Formula & Space group & System & Theory & Remark & ω$_{max}$(Γ) [cm⁻¹] \\
\hline
rhombohedral HgGa$_{4}$P$_{4}$Te & R3m & biaxial ε$_{∥}$ = -1.2%, (0001) plane & PBEsol & without LO-TO splitting & 365 \\
trigonal HfWSe$_{2}$Te$_{2}$ & P3m1 & cell parameters taken from VWSe$_{2}$Te$_{2}$ & r2SCAN+rVV10 & without LO-TO splitting & 279 \\
rhombohedral nickel tin fluoride NiSnF$_{6}$ & R$\bar{3}$ & -3% [0001] uniaxial strain, lateral dimensions fixed & r²SCAN & without LO-TO splitting & 619 \\
Si5C3 & R3m & - & PET-OMAD-S (machine-learned potential) & without LO-TO splitting & 864 \\
orthorhombic zirconium niobium nitride ZrNbN$_{2}$ & Pmma & - & SevenNet-0 (machine-learned potential) & without LO-TO splitting & 601 \\
tetragonal KAg$_{2}$SbSe$_{4}$ & I$\bar{4}$2m & biaxial ε$_{∥}$ = +1%, (100) plane & MACE-MPA-0 (machine-learned potential) & without LO-TO splitting & 213 \\
trigonal gallium aluminum arsenide Ga$_{2}$AlAs$_{3}$ & P31m & - & PBEsol & without LO-TO splitting & 353 \\
Mo6AlGe & Pm-3 & - & HSE06 & without LO-TO splitting & 358 \\
trigonal ordered ZnS$_{0.5}$Te$_{0.5}$ & P3m1 & biaxial ε$_{∥}$ = -1.2%, (11$\bar{2}$0) plane & HSE06 & without LO-TO splitting & 335 \\
orthorhombic HfGeO$_{4}$ & Pmmm & - & r²SCAN & without LO-TO splitting & 899 \\
rhombohedral CdBe$_{4}$S$_{2}$Se$_{3}$ & R3m & - & r²SCAN & without LO-TO splitting & 632 \\
hexagonal MoRu$_{3}$ intermetallic & P6$_{3}$/mmc & - & MACE-MPA-0 (machine-learned potential) & without LO-TO splitting & 180 \\
rhombohedral ordered PbSe$_{0.5}$Te$_{0.5}$ & R3m & - & r²SCAN & without LO-TO splitting & 161 \\
tetragonal PtCuAg$_{2}$ intermetallic & P4mm & - & PBEsol & without LO-TO splitting & 220 \\
orthorhombic NbRuIrCo intermetallic & Pmmm & at 6 gigapascals & r²SCAN & without LO-TO splitting & 219 \\
trigonal ytterbium manganese antimonide YbMn$_{2}$Sb$_{2}$ & P$\bar{3}$m1 & - & MACE-MPA-0 (machine-learned potential) & without LO-TO splitting & 153 \\